DFT results

Within r2SCAN, La4Cu3Sb8 [I-42m, No. 121] is found to have a particle elongation (Gibbs–Wulff construction) of 1.1, a Wulff shape flatness of 1, an area fraction of the dominant facet family in the Wulff shape of 27 %, a weighted surface energy γ̄ (Wulff shape) of 0.76 J/m2, a formation energy of a 5-nanometer particle of -0.721 eV per atom and a Wulff shape sphericity Ψ of 0.97.
Within r2SCAN, YThIr2 [Fm-3m, No. 225] is found to have a magnetic moment per atom of 0.00 μB per atom.